NbGa (Cmcm, orthorhombic) was studied in HSE06, where its shear sound speed (polycrystalline) equals 3.008 km/s and its elastic-constant Debye temperature TD equals 394.2 K.

Within PET-OMat-S (machine-learned potential), BaCaMg6La4 (I4/mmm, tetragonal) is found to have a shear sound speed (polycrystalline) of 2.051 km/s and an elastic-constant Debye temperature TD of 212.0 K.

Lu3ScS3O4 (Amm2, orthorhombic) was studied in MACE-MPA-0+D3(BJ) (machine-learned potential), where its shear sound speed (polycrystalline) equals 2.551 km/s and its elastic-constant Debye temperature TD equals 343.0 K.

Ni3O8 (R-3) was studied in PBEsol (remark: not the ground state), where its shear sound speed (polycrystalline) equals 3.791 km/s and its elastic-constant Debye temperature TD equals 606.8 K.

Within PBEsol, Fr3CsBr4Cl4 (Amm2) is found to have a shear sound speed (polycrystalline) of 1.058 km/s and an elastic-constant Debye temperature TD of 101.5 K.

Within PET-MAD-S 1.6 (machine-learned potential), LaHf2Zn3In6 (C2/m, monoclinic) is found to have a shear sound speed (polycrystalline) of 2.067 km/s and an elastic-constant Debye temperature TD of 247.1 K.

Within PET-OMAD-S (machine-learned potential), Sr2CaMg6N6 (P-31m) is found to have a shear sound speed (polycrystalline) of 4.589 km/s and an elastic-constant Debye temperature TD of 627.3 K.

Within PBEsol, In2GaAl2N5 (R3m, rhombohedral) is found to have a shear sound speed (polycrystalline) of 3.756 km/s and an elastic-constant Debye temperature TD of 536.6 K.

Within r2SCAN, SnHfSi2O8 (Cmmm, orthorhombic) is found to have a shear sound speed (polycrystalline) of 4.625 km/s and an elastic-constant Debye temperature TD of 711.8 K.

Within PBEsol, LuCuOS (Cmme) is found to have a shear sound speed (polycrystalline) of 2.121 km/s and an elastic-constant Debye temperature TD of 287.0 K.

VPd2Cu (I4/mmm, tetragonal) was studied in PBEsol, where its shear sound speed (polycrystalline) equals 2.967 km/s and its elastic-constant Debye temperature TD equals 416.2 K.

Within PBEsol, PbCd2ZnSe4 (Pm, monoclinic) is found to have a shear sound speed (polycrystalline) of 1.253 km/s and an elastic-constant Debye temperature TD of 139.1 K.

In2Ga3Al2P7 (R3m, rhombohedral) was studied in PBEsol, where its shear sound speed (polycrystalline) equals 3.316 km/s and its elastic-constant Debye temperature TD equals 394.1 K.

MgRuGa (Pmmm, orthorhombic) was studied in HSE06, where its shear sound speed (polycrystalline) equals 3.061 km/s and its elastic-constant Debye temperature TD equals 388.0 K.

Cd5STe3Se (P1) was studied in Stillinger-Weber (force field), where its shear sound speed (polycrystalline) equals 2.071 km/s and its elastic-constant Debye temperature TD equals 219.4 K.

Within rigid-ion Morse (force field), CaSiGeO5 (C2/c, monoclinic) is found to have a shear sound speed (polycrystalline) of 4.237 km/s and an elastic-constant Debye temperature TD of 630.8 K.